ensemble Monte Carlo (on r²SCAN's valleys corrected by HSE06) predicts that tetragonal Ag2BeGeO4 (space group I-4) (remark: still rising where the simulation ends) has a maximum of the electron velocity–field curve at 600 K of 1.907 10⁷ cm/s.

ensemble Monte Carlo (on r²SCAN's valleys corrected by HSE06, with an input set by hand) predicts that sulvanite Cu3NbS4 (bands: hse06, direction: fastest, kelvin: 600, field: 100, length: 50, screening: 0.0409) (remark: with an input chosen by hand, still rising where the simulation ends) has a maximum of the electron velocity–field curve at 600 K of 0.37 10⁷ cm/s.

ensemble Monte Carlo (on r²SCAN's valleys corrected by HSE06) predicts that RbNaCd3O4 (space group Cm) has a maximum of the electron velocity–field curve at 600 K of 1.466 10⁷ cm/s, a field required for 90% of maximum electron velocity at 600 K of 220 kV/cm, a μ_e along the field (Monte Carlo, 600 K) of 69 cm² V⁻¹ s⁻¹, an average energy per electron at 600 K in an electric field of 100 kV/cm of 0.105 eV, a mean electron velocity over the first 50 nm of travel (E = 100 kV/cm, T = 600 K) of 0.62 10⁷ cm/s and a v_drift (electrons, F = 100 kV/cm, T = 600 K) of 0.66 10⁷ cm/s.

ensemble Monte Carlo (on r²SCAN's valleys corrected by HSE06, with an input set by hand) gives trigonal CaMg2As2 (space group P-3m1) (bands: hse06, direction: fastest, kelvin: 600, field: 100, length: 50, screening: 0.0172) (remark: with an input chosen by hand) a maximum of the electron velocity–field curve at 600 K of 0.528 10⁷ cm/s, a field required for 90% of maximum electron velocity at 600 K of 67 kV/cm, a v_drift (electrons, F = 100 kV/cm, T = 600 K) of 0.53 10⁷ cm/s, an average energy per electron at 600 K in an electric field of 100 kV/cm of 0.241 eV, a mean electron velocity over the first 50 nm of travel (E = 100 kV/cm, T = 600 K) of 0.63 10⁷ cm/s and a μ_e along the field (Monte Carlo, 600 K) of 97 cm² V⁻¹ s⁻¹.